Task: estimate the DFT-r2SCAN result for tetragonal Ni2ZnGa [No. 123].
Answer: shear modulus 40 GPa and Young's modulus 110 GPa

Q: What does DFT-r2SCAN give for hexagonal Re2Co3Si [No. 194]?
A: The shear modulus is 209 GPa and the Young's modulus is 521 GPa.

Q: What does r²SCAN+rVV10 give for tetragonal CsLiZn2Br6 [No. 140]?
A: The shear modulus is 4.5 GPa and the Young's modulus is 12 GPa.

Q: What does DFT-r2SCAN give for monoclinic CsPtO2 [No. 12]?
A: The shear modulus is 12 GPa and the Young's modulus is 31 GPa.